First-principles data

Within WC, Nb3Cr2 (P4/mmm) is found to have a density of states within about 0.2 eV of the Fermi level of 0.986 states/eV per atom.
Within HSE, W$_{5}$Ti$_{2}$ (C2/m) is found to have a density of states within about 0.2 eV of the Fermi level of 0.628 states/eV per atom.
NiNb$_{2}$ (P4/nmm) (on the lattice of Nb2Pd) was studied in r2SCAN+rVV10, where its density of states within about 0.2 eV of the Fermi level equals 0.990 states/eV per atom.
Within PBEsol+SOC, Al$_{2}$MnTa (P4/mmm) (on the lattice of VMnAl2) is found to have a density of states within about 0.2 eV of the Fermi level of 0.539 states/eV per atom, a largest spin moment on one atom of 2.007 μB and a largest orbital moment on one atom, in size of 0.039 μB.
Within DFT-LDA, AlNi$_{2}$AgTe$_{4}$ (I$\bar{4}$2m) is found to have a density of states within about 0.2 eV of the Fermi level of 0.638 states/eV per atom.
Cu$_{2}$Ag$_{2}$Ni$_{3}$ (I4mm) was studied in r²SCAN, where its density of states within about 0.2 eV of the Fermi level equals 0.736 states/eV per atom, its spin polarisation near the Fermi level equals -52.26 % and its largest spin moment on one atom equals 0.705 μB.
Within GGA-PBEsol, Zr3GeN (Cmcm) is found to have a density of states within about 0.2 eV of the Fermi level of 0.440 states/eV per atom, a shear modulus (Hill average) of 96.44 GPa, a Young's modulus (Hill average) of 243.1 GPa, a Poisson's ratio (Hill average) of 0.260, a longitudinal speed of sound in a polycrystal of 6.397 km/s and a transverse speed of sound in a polycrystal of 3.642 km/s.
Cu$_{5}$MnSb (P4/mmm) was studied in HSE, where its density of states within about 0.2 eV of the Fermi level equals 0.283 states/eV per atom, its spin polarisation near the Fermi level equals -2.72 % and its largest spin moment on one atom equals 4.277 μB.
Within r²SCAN, La2Rh2PdSn3 (Amm2) (+2% biaxial strain in the (001) plane) is found to have a density of states within about 0.2 eV of the Fermi level of 0.671 states/eV per atom, an energy relative to the unstrained cell of 5.845 meV/atom and a mean in-plane stress, positive in tension of 1.851 GPa.
Within HSE, Y2TaAs3O (Immm) is found to have a density of states within about 0.2 eV of the Fermi level of 0.071 states/eV per atom, a shear modulus (Hill average) of 49.61 GPa, a Young's modulus (Hill average) of 129.4 GPa, a Poisson's ratio (Hill average) of 0.304, a longitudinal speed of sound in a polycrystal of 5.120 km/s and a transverse speed of sound in a polycrystal of 2.716 km/s.
Mg3RuPd2Pb3 (P-62m) (on the lattice of Mg3RuPd2Sn3) was studied in SCAN, where its density of states within about 0.2 eV of the Fermi level equals 0.410 states/eV per atom.
Within GGA-PBEsol, CdHg$_{2}$Te$_{3}$ (P$\bar{3}$m1) is found to have a density of states within about 0.2 eV of the Fermi level of 0.484 states/eV per atom.
InAu$_{4}$Y (Cmmm) was studied in GGA-PBEsol, where its density of states within about 0.2 eV of the Fermi level equals 0.485 states/eV per atom.
Rh$_{2}$MnTi (P4/mmm) (on the lattice of TiMnCo2) was studied in r²SCAN, where its density of states within about 0.2 eV of the Fermi level equals 0.332 states/eV per atom, its mean Fermi velocity equals 4.318 10⁵ m/s, its spin polarisation near the Fermi level equals 2.66 % and its largest spin moment on one atom equals 3.688 μB.
Sc4FeAl3 (P4/mmm) (+2.4% biaxial strain in the (001) plane) was studied in r²SCAN, where its density of states within about 0.2 eV of the Fermi level equals 0.327 states/eV per atom and its mean in-plane stress, positive in tension equals 2.307 GPa.
Within HSE12s, ZrS (zirconium monosulfide) (P4/nmm) (+1% uniaxial strain along [100]) is found to have a density of states within about 0.2 eV of the Fermi level of 0.508 states/eV per atom and a mean Fermi velocity of 5.698 10⁵ m/s.
InSc$_{2}$Se (R$\bar{3}$m) was studied in OFR2, where its density of states within about 0.2 eV of the Fermi level equals 0.554 states/eV per atom and its mean Fermi velocity equals 3.846 10⁵ m/s.
Within GGA-PBEsol, InNi$_{2}$MnN (P4/mmm) (remark: doubtful) is found to have a density of states within about 0.2 eV of the Fermi level of 0.745 states/eV per atom, a spin polarisation near the Fermi level of 4.04 % and a largest spin moment on one atom of 1.891 μB.
Zn$_{3}$Hf$_{5}$ (P4/mmm) was studied in N12, where its density of states within about 0.2 eV of the Fermi level equals 0.665 states/eV per atom.
FeRh4CuGa2 (P4/mmm) was studied in AM05, where its density of states within about 0.2 eV of the Fermi level equals 0.484 states/eV per atom, its spin polarisation near the Fermi level equals -8.14 % and its largest spin moment on one atom equals 3.252 μB.
La2OsCuSi4 (Amm2) was studied in vdW-DF-C09, where its density of states within about 0.2 eV of the Fermi level equals 0.458 states/eV per atom.
Within PBEsol+SOC, RbIrPO6 (P312) is found to have a density of states within about 0.2 eV of the Fermi level of 0.485 states/eV per atom, a largest spin moment on one atom of 0.386 μB and a largest orbital moment on one atom, in size of 0.060 μB.
Within DFT-LDA, Sn$_{2}$Ni$_{3}$Cu$_{2}$ (Cm) (+3% shear strain between [100] and [010]) is found to have a density of states within about 0.2 eV of the Fermi level of 0.642 states/eV per atom.
LaGaAsBi (C222$_{1}$) was studied in r²SCAN (remark: doubtful), where its density of states within about 0.2 eV of the Fermi level equals 0.030 states/eV per atom.